Task: estimate the DFT (LDA) result for CaZnCu₄ (#187) (remark: doubtful).
Answer: formation energy referenced to the P6/mmm phases of CaCu₅ and CaZn₅ -11.50 meV/atom